DFT results

SrTiN2O8 (C2/c, no. 15) by GGA-PBEsol → V/N 11 Å3/atom